{"formula": "C1 In4 S2 Si1", "sg": "I-42m", "xc": "r2SCAN", "calculated E_gap [eV]": 0.86}
{"formula": "HfTi3Bi2P2", "sg": "P3m1", "case": "(11-20) surface, 7.3 Å film", "xc": "HSE06", "calculated E_gap [eV]": 0.00}
{"formula": "Ra2GeO4", "sg": "I4/mmm", "case": "(001) surface, 6.7 Å film", "xc": "HSE06", "calculated E_gap [eV]": 2.79}
{"formula": "CoCuO3", "sg": "R-3", "xc": "HISS", "calculated E_gap [eV]": 0.00}
{"formula": "Ni1 P1 Ta4", "sg": "P4/mcc", "xc": "rMS-RPBEl", "calculated E_gap [eV]": 0.00}
{"formula": "Al2 As1 In1 P2", "sg": "Cm", "case": "(010)-oriented surface, 10.0 Å film", "xc": "HSE06", "calculated E_gap [eV]": 1.73}
{"formula": "K6 O2 Se1", "sg": "P-31m", "case": "(11-20)-oriented surface, 6.9 Å film", "xc": "HSE06", "calculated E_gap [eV]": 1.69}
{"formula": "Pd3 S2", "sg": "R32", "case": "(10-11)-oriented surface, 8.7 Å film", "xc": "HSE06", "calculated E_gap [eV]": 0.00}
{"formula": "Rb2SnBr5Cl", "sg": "I4mm", "xc": "GW (G0W0@PBEsol)", "calculated E_gap [eV]": 3.37}
{"formula": "BaFeSi3", "sg": "I4mm", "case": "(100) surface, 12.7 Å film", "xc": "HSE06", "calculated E_gap [eV]": 0.00}
{"formula": "C1 Hf5 N4", "sg": "I4/mmm", "case": "(001)-oriented surface, 11.3 Å film", "xc": "HSE06", "calculated E_gap [eV]": 0.00}
{"formula": "C1 Sc1 Sn1 Zr1", "sg": "P-6m2", "xc": "r²SCAN+D3(BJ)-ATM", "calculated E_gap [eV]": 0.00}